Computed values

compound; symmetry; method; lowest zone-center optical phonon frequency (negative if imaginary) [cm⁻¹]
hexagonal YPd2Al3; P6/mmm; HISS; 130.1
cubic Hf4N; Pm-3m; MACE-MPA-0 (machine-learned potential); 73.07